1. hydroxylated (101) face of α-cristobalite SiO2 with 4.9 OH nm⁻² present as single silanols, band of the rock of CH3 bonded to Si (mixed with the antisymmetric Si-C stretch of CH3 bonded to Si; the 3rd highest in wavenumber of 3 such; one mode per cell) at the reacting site after the step O-H* + SiMe3(OMe) → O-SiMe2(OMe)* + CH4, 1.6 nm² cell: DFT-PBEsol (remark: not checked against measurements; the product may have lower forms; less sure, as it couples to atoms that were held; rough, from few k-points) infrared intensity (per cell, summed over both in-plane directions) 14 km/mol